Calculated properties

Calculations on SrCaIr3Rh in R-3m (R-3m order with 25% unlike pairs) with mBEEF (remark: doubtful: it includes the strain energy of another functional's geometry) yield a ΔEf of -0.32 eV per atom.
Calculations on ZrCuAl in Imma (+3% uniaxial strain along [010], other dimensions held) with DFT (LDA) yield a density of states within about 0.2 eV of the Fermi energy of 1.164 states/eV per atom.
With DFT-PBEsol, we obtain for WNi₇ in Fm-3m a density of states within about 0.2 eV of the Fermi energy of 1.106 states/eV per atom, a spin polarization near the Fermi level of -18.91 % and a highest spin moment of any atom of 0.386 μB.
With PET-OMat-S (machine-learned potential), we obtain for Ru₁₂Al₂Ge in I4/m a Voigt–Reuss–Hill shear modulus of 85.20 GPa, a Young's modulus (Voigt–Reuss–Hill average) of 229.5 GPa, a C11 of 340.5 GPa, a C12 of 214.0 GPa, a C13 of 196.9 GPa and a C33 of 354.1 GPa.
Calculations on Pd2CuSn4 in R-3m with DFT-HSE06 yield a lowest q = 0 optical phonon frequency ν_opt (minus sign if imaginary) of 51.41 cm-1.
With rev-vdW-DF2, we obtain for TiSnPtS₆ in P3m1 an atomic volume of 20.4 A^3/atom.
Calculations on FeCo₃Ni in Pmm2 (constrained to the IrCo₃Ni lattice) with DFT-PBEsol yield a calculated energy band gap of 0.00 eV.
Calculations on TaNb₂VN₄ in Pmm2 (+1% (001) biaxial strain) with DFT-r2SCAN yield a lowest q = 0 optical phonon frequency ν_opt (minus sign if imaginary) of 176.4 cm-1.